At the r2SCAN level, interstitial Ar (Ar_{i}) in RuO2 (ruthenium dioxide) [P4_2/mnm] (most stable site, Ar next to 7 O and 1 Ru, host Ru displaced off the lattice sites) (remark: run without spin, though r2SCAN would give the crystal moments) shows a lowest of the three local vibrational mode energies of Ar (host atoms fixed) of 30 meV, a ħω_2 of Ar in the frozen host (ω1 ≤ ω2 ≤ ω3) of 40 meV and a highest of the three localised-mode energies of argon (frozen host) of 41 meV. At the r2SCAN level, argon trapped by the nitrogen vacancy in Ti2N (dititanium nitride) [P4_2/mnm] (Ar next to 6 Ti) shows a lowest of the three local vibrational mode energies of Ar (host atoms fixed) of 35 meV, a ħω_2 of Ar in the frozen host (ω1 ≤ ω2 ≤ ω3) of 36 meV and a highest of the three localised-mode energies of argon (frozen host) of 43 meV. At the r2SCAN level, argon trapped by the carbon vacancy in Ti2AlC [P6_3/mmc] (Ar next to 6 Ti) shows a lowest of the three local vibrational mode energies of Ar (host atoms fixed) of 35 meV, a ħω_2 of Ar in the frozen host (ω1 ≤ ω2 ≤ ω3) of 38 meV and a highest of the three localised-mode energies of argon (frozen host) of 38 meV.